Simulation summary

Task: estimate the rev-vdW-DF2 result for subsurface interstitial B in stepped Ir(211) (B coverage of 1.4 atoms/nm², most favorable site 2.15 to 4.3 Å beneath the surface) (remark: this method missed its lab check on pure metals).
Answer: E_abs = E(host + B) − E(host) − [E(BH3, gas) − 3/2 E(H2, gas)] -0.27 eV and energy relative to adsorbed B 1.88 eV